Simulation summary

Calculations on Ta3B2C (space group Cmmm) (partner: Cu(111)) with r2SCAN meta-GGA yield a work of adhesion to Cu(111) by r2SCAN of 2.80 J/m², a wetting ratio with Cu(111) by r2SCAN of 0.89 and an energy of the interface with Cu(111) by r2SCAN of 0.58 J/m².
Calculations on a Fe₄N (100)/CuAlTe₂ (001) stack with r2SCAN+rVV10 (remark: this method failed a lab check: work of separation) yield a work of separation of 2.42 J/m².
Calculations on a Mg₂SiO₄ (010)/InGaZnO₄ (112̄0) stack with r2SCAN+rVV10 yield a work of separation of 1.41 J/m², a shortest distance across of 1.87 Å and an interface dipole of -0.204 eV.
With r2SCAN+rVV10 with HSE06 band edges, we obtain for C2/m Ga2O3(100) on Pnma NdBO3(011) (remark: 4f levels left out) a valence offset (film less substrate) of -0.944 eV and a conduction offset (film less substrate) of -3.20 eV.
With r2SCAN+rVV10, we obtain for Ga₂Y₃Te₂ (space group #187) (partner: Mg(0001)) a work of adhesion to Mg(0001) by r2SCAN+rVV10 of 1.61 J/m² and a wetting ratio with Mg(0001) by r2SCAN+rVV10 of 1.14.
With r2SCAN+rVV10, we obtain for a rhombohedral BaTiO₃ (112̄0)/OsSi (110) stack a work of separation of 1.77 J/m², a shortest distance across of 1.65 Å and an interface dipole of -1.62 eV.
Calculations on In₂Zr (space group #141) with r2SCAN meta-GGA yield a magnetic moment of 0.00 μB per atom.
With r2SCAN meta-GGA, we obtain for pyrochlore Tl₂Ge₂O₇ a magnetic moment of 0.00 μB per atom.
With r2SCAN meta-GGA, we obtain for NbMgCsO₄ (space group #216) a magnetic moment of 0.00 μB per atom.
With HSE06 + SOC, we obtain for ZnS0.6875Te0.3125/Zn0.9375Mg0.0625S0.3125Se0.6875 on GaAs(001) an electron barrier from the first layer into the second of -0.0492 eV, a hole barrier from the first layer into the second of 0.537 eV, a calculated first layer's gap of 2.03 eV and a calculated second layer's gap of 2.52 eV.
Calculations on Zr₂Hf₂MgCa₃O₁₂ (space group #86) with r2SCAN meta-GGA yield a formation energy of -3.54 eV per atom.
With r2SCAN+rVV10, we obtain for Fm-3m HfN(100) on Pm-3m Ni3Si(100) a work of separation of 3.99 J/m², a shortest distance across of 2.12 Å and a contact potential of -2.72 eV.
Calculations on the Pt₂Ge/InGaP₂ (001) metal-semiconductor junction with r2SCAN meta-GGA yield an interface energy of 0.273 J/m².
Calculations on a Li₂S (111)/Ca₄P₂O (101) stack with r2SCAN+rVV10 yield a work of separation of 0.661 J/m², a shortest distance across of 2.43 Å and an interface dipole of -0.386 eV.
With r2SCAN with HSE06 band edges, we obtain for the Ti₅Si₃/ZnS (001) metal-semiconductor junction (remark: this method failed a lab check: a barrier's change between two contacts on one III–V crystal; this method failed a lab check: a barrier's change between two nitrides or other such compounds on Si or Ge) an electron barrier of 1.22 eV and a hole barrier of 2.14 eV.
Calculations on V₂AlC (0001) on a monoclinic HfZrO₄ (102) [ferroelectric hafnia (210)] substrate with r2SCAN+rVV10 with HSE06 band edges (remark: this method failed a lab check: a barrier's change between two metals on one substrate) yield an electron barrier of 1.24 eV and a hole barrier of 4.48 eV.
Calculations on Ti₂Hf₂C₃N (space group #160) with r2SCAN meta-GGA yield a bulk modulus of 256 GPa.
Calculations on W₇V₂Nb(101) surface (space group #10) with r2SCAN meta-GGA yield a surface energy of 3.58 J/m².
With r2SCAN+rVV10 with HSE06 band edges, we obtain for Sr₂Si (100) deposited on SiO₂ (001) [I4̄2d] a valence offset (film less substrate) of 6.71 eV and a conduction offset (film less substrate) of -0.324 eV.
With r2SCAN+rVV10, we obtain for P42/n Nb3Si(110) on Pnnm RuP2(010) (remark: this method failed a lab check: work of separation) a work of separation of 4.23 J/m².
With r2SCAN meta-GGA, we obtain for Mo₅B₆(111) surface (space group #65) a work function of 4.77 eV.
Calculations on Fm-3m KF(100) on Cmc21 Bi2SiO5(110), fit 2 with r2SCAN+rVV10 yield a work of separation of 0.430 J/m², a shortest distance across of 2.25 Å and an interface dipole of -0.665 eV.
Calculations on a KF (100)/MnTiO₃ (0001) stack with r2SCAN+rVV10 yield a work of separation of 0.725 J/m², a shortest distance across of 2.11 Å and an interface dipole of -1.54 eV.
With r2SCAN meta-GGA, we obtain for Hf₂Si (space group #180) a bulk modulus of 147 GPa.